DFT results

We ran DFT (LDA) on the (001) surface of rock-salt InN in Fm-3m (18.6 Å film) and found that its DOS within ~0.2 eV of E_F is 0.068 states/eV per atom. When TaSiAs(100) surface in P4/nmm (3.5 Å thick) is calculated with DFT-PBEsol, the DOS within ~0.2 eV of E_F is 0.524 states/eV per atom.